First-principles data

Formula  System  Method  Remark  Expansion perpendicular to the domain wall [pm]
(31-40)-oriented 180° domain wall in InN with the wurtzite structure  IDB* structure, kink-kink separation 3.5 cells, kink-mediated wall motion using the existing kinks, ε_biax = +2% (⊥ polar axis)  r2SCAN+rVV10  this method missed its lab check; one structure has almost no gap  7
(10-10)-oriented 180° domain wall in AlN with the wurtzite structure  IDB* in the zigzag configuration  r2SCAN+rVV10  this method missed its lab check  3
the 180° domain wall on (10-10) in wurtzite ZnO  the zigzag inversion boundary IDB*, at -2% biaxial strain across the polar axis  r2SCAN+rVV10  this method missed its lab check  7
the 180° domain wall on (31-40) in wurtzite SiC  an IDB* with a kink every 3½ cells, whose step moves those kinks, at -4% biaxial strain across the polar axis  r2SCAN+rVV10  this method missed its lab check  2
(11-20)-oriented 180° domain wall in AgI with the wurtzite structure  armchair inversion domain wall, biaxial strain of +3% normal to the polar axis  r2SCAN+rVV10  this method missed its lab check  -10
(21-30)-oriented 180° domain wall in GaN with the wurtzite structure  IDB* structure, kink-kink separation 2.5 cells, kink-mediated wall motion using the existing kinks, ε_biax = -2% (⊥ polar axis)  r2SCAN+rVV10  this method missed its lab check  5
(21-30)-oriented 180° domain wall in AlP with the wurtzite structure  stepped IDB* (a kink each 2½ cells), propagating through movement of those kinks  r2SCAN+rVV10  this method missed its lab check  7
the 180° domain wall on (10-10) in wurtzite MgTe  the zigzag inversion boundary IDB*, at +3% biaxial strain across the polar axis  r2SCAN+rVV10  this method missed its lab check  7